First-principles data

We ran our DFT code (PBEsol) on bulk Si with 1 As, 2 N and 1 H added (charge state +1, configuration 369576) and found that its energy from the start is -0.64 eV. When GaSb–AlSb alloy (20% AlSb) doped with Be to 10^19.87 cm⁻³, grown at 700 °C, anion share 0.92 and a hydrogen partial pressure of 10^−3 bar, with a post-growth anneal at 350 °C is calculated with our DFT code (r²SCAN), the log10 of the holes per cm³ is 19.87, the acceptor level is 0.0138 eV, the log10 of the solubility per cm³ is 20.59 and the supersaturation is -0.422 eV. We ran PBEsol on antiperovskite OSnYb3 and found that its PBEsol gap of the bands other than f, at the valence in the Hubbard-I limit is 0.0 eV. When BP, doped with 10^18.43 cm⁻³ Be, grown at 1100 °C with anion share 1 is calculated with VASP (PBEsol with hybrid band edges) (remark: in holes, at the solubility limit), the log10 of the doping limit per cm³ is 18.03.